| crystal | case | theory | remark | harmonic vibrational wavenumber ν̃ [cm⁻¹] |
|---|---|---|---|---|
| α-cristobalite SiO2(101) slab bearing 4.9 single silanols (≡Si-OH) per square nanometer of surface | band of the O-H stretch of OH bonded to Hf (the 3rd highest in wavenumber of 3 such; one mode per cell) at the reacting site before the step Hf-O-H* + Ti(OMe)4 → Hf-O-Ti(OMe)3* + MeOH (earlier: HfCl4 binds at O-H and loses Cl as HCl, then H2O replaces the grafted group's Cl with OH, releasing HCl (three times)), 1.6 nm² per periodic cell | rev-vdW-DF2 | such values missed their lab check in r2SCAN+rVV10 | 3683 |